Calculated properties

Formula & Case & Method & Remark & Result \\
\hline
C at the Σ3 (112)[1-10] symmetric tilt grain boundary in fcc Ir & one solute atom per 0.72 nm² & r²SCAN & only its sign was checked against measurements & Rice-Wang change in the work of separation per solute atom (negative if embrittling) (solute at its most stable site on either fracture surface) -1.51 eV; change in the work of separation per area (solute at its most stable site on either fracture surface) -0.33 J/m² \\
N at the coincidence interface of Cu(111) with N-terminated WC-type TaN(0001) & solute coverage 1 atom per 0.66 nm², 4:3 coincidence cell, 30° rotation, TaN strained -0.6% and -0.6% & RPBE & the same calculation in r2SCAN missed its lab check; an idealized interface, with no sites tried inside the TaN; the fracture surfaces are metastable & Rice-Wang change in the work of separation per solute atom (negative if embrittling) (solute on the Cu fracture surface) -0.58 eV \\
interstitial C at the coincidence interface of tetragonal MoSi2(110) with β-Si3N4(0001) & solute coverage 1 atom per 0.53 nm², 3:1 coincidence cell, 29.9° rotation, Si3N4 strained 3.1% and 2.8% & RPBE & the same calculation in r2SCAN missed its lab check; an idealized interface, with no sites tried inside the Si3N4; the fracture surfaces are metastable; includes a transfer of charge that parted faces wouldn't have & Rice-Wang change in the work of separation per solute atom (negative if embrittling) (solute on the Si3N4 fracture surface) 1.08 eV \\
Ru at the Σ17 (530)[001] STGB in bcc Mo & solute coverage of one atom per 0.87 nm² & PBEsol & only its sign in r2SCAN was checked against measurements & Rice-Wang change in the work of separation per solute atom (negative if embrittling) (solute left where the cleavage finds it) 0.17 eV \\